First-principles data

Calculations on a Cu vacancy in Cu2Al2TeSe3 (C2) with r2SCAN with HSE06 band edges yield a transition level above valence band (0/-1) of 0.08 eV and a transition level below conduction band (0/-1) of 2.01 eV.
With DFT (r2SCAN), we obtain for the (001) surface of Sr4Ti3IrO12 (P4/m) (top layer Sr2O2, then TiIrO4, from the bulk band edges) an electron affinity of 2.44 eV.
With r2SCAN+rVV10 with HSE06 band edges, we obtain for interstitial Al in wurtzite AlSb (P63mc) a transition level above valence band (+1/0) of 1.48 eV and a transition level below conduction band (+1/0) of 0.16 eV.
Calculations on the (102) surface of PrZnSbO (P4/nmm) (top layer ZnO, then Sb, from the bulk band edges) with DFT (r2SCAN) (remark: 4f levels left out) yield an ionization energy of 3.78 eV.
With hybrid DFT (HSE06), we obtain for Mg on Al's site in CuAu-ordered GaAlAs2 (P-4m2) a transition level above valence band (0/-1) of 0.04 eV and a transition level below conduction band (0/-1) of 1.80 eV.
With r2SCAN with HSE06 band edges, we obtain for a native O interstitial in LiPrO2 (P21/c) (remark: further charges may be stable; 4f levels left out) a transition level above valence band (0/-2) of 2.45 eV and a transition level below conduction band (0/-2) of 2.51 eV.
Calculations on the (21-34) surface of NaSnS2 (R-3m) (ending in NaSnS2 over NaSnS2) with DFT (r2SCAN) yield a surface energy of 0.15 J/m2.
Calculations on an O vacancy in double perovskite La2MgPtO6 (at (0.34, 0.21, 0.04) on a 4e lattice site) with hybrid DFT (HSE06) (remark: further charges may be stable) yield a transition level above valence band (+2/+1) of 0.28 eV, a transition level below conduction band (+2/+1) of 3.62 eV, a transition level above valence band (+1/0) of 1.09 eV and a transition level below conduction band (+1/0) of 2.80 eV.
With r2SCAN with HSE06 band edges, we obtain for a Ba vacancy in NiAs-type barium oxide (P63/mmc) (optimal growth conditions for forming the defect) a formation energy with Fermi level in mid gap of 0.28 eV.
With r2SCAN+rVV10, we obtain for VOSe (P3m1) a formation energy of -1.61 eV/atom.
Calculations on the (101) surface of CaHf2Rh3 (P4/mmm) (top layer Hf, then Rh) with DFT (r2SCAN) yield a tensile surface stress averaged over directions of 0.8 N/m.
Calculations on the (001) surface of Y2Ti3Si4 (P21/c) (ending in half a plane of Ti over Y) with DFT (r2SCAN) yield a tensile surface stress averaged over directions of 1.3 N/m.
With DFT (r2SCAN), we obtain for the (100) surface of Zr4Ir2N (Fd-3m) (ending in half a plane of Zr over Zr) a work function of 3.18 eV.
Calculations on a native O interstitial in 2H delafossite silver cobalt oxide (optimal growth conditions for forming the defect) with r2SCAN with HSE06 band edges (remark: further charges may be stable) yield a formation energy with Fermi level at valence band top (charge 0) of 3.46 eV and a formation energy with Fermi level at valence band top (charge -1) of 5.89 eV.
Calculations on Li hopping between interstitial positions in rutile germanium dioxide (q = +1) with hybrid DFT (HSE06) (remark: this method missed its lab check) yield a migration barrier (along [0 0 1]) of 0.01 eV.
With hybrid DFT (HSE06), we obtain for a Hf vacancy in HfS3 (hafnium trisulfide) (Cmcm) (remark: further charges may be stable) a transition level above valence band (+2/+1) of 0.17 eV, a transition level below conduction band (+2/+1) of 1.62 eV, a transition level above valence band (+1/-1) of 0.80 eV, a transition level below conduction band (+1/-1) of 0.99 eV, a transition level above valence band (-1/-2) of 1.38 eV and a transition level below conduction band (-1/-2) of 0.41 eV.